Computed values

Within DFT-PBEsol, the (100) ordered Mg0.25Zn0.75O surface [Imm2, #44] (6.9 Å thick layer) is found to have an average nearest-neighbor distance ⟨dNN⟩ of 1.932 angstrom, a vertical distance between the film's topmost and bottommost nuclei of 5.308 angstrom and a shortest nearest-neighbor distance of 1.875 angstrom.

Within PBE+D3(BJ), O_N (site 2 of 2) in beta-Ge3N4 (1 out of 16) is found to have a calculated widest DOS gap near the Fermi level EF of 1.195 eV and a calculated occupied-unoccupied gap of 0.000 eV.

Within DFT-PBE, the (100) Ni2CuSn surface [Ama2, #40] (8.6 Å thick layer) is found to have a surface energy per unit area of 1.14 J m-2.

Within HSE06@PBE, the (0001) α-quartz SiO2 surface [P3121, #152] (7.3 Å thick layer) is found to have a calculated bandgap of 5.54 eV. Experimentally, bulk SiO2 (quartz, P3121) has a band gap of 9.0 eV (approximate).

InAl2Sb3 [Cm, #8] was studied in DFT-PBEsol, where its calculated widest DOS gap near the Fermi level EF equals 0.800 eV and its calculated occupied-unoccupied gap equals 0.800 eV.

Y4S3O3 [Pnc2, #30] was studied in MACE-MPA-0 (machine-learned potential), where its formation energy per atom equals -2.71 eV per atom.

the (010) CoNiB surface [Ima2, #46] (4.9 Å thick layer) was studied in DFT-PBEsol, where its work function equals 4.42 eV.

Within WC, Ni_Mn in Mn [Fm-3m, #225] (1 out of 27) (remark: doubtful: it includes the strain energy of another functional's geometry) is found to have a substitution energy of 0.00 eV.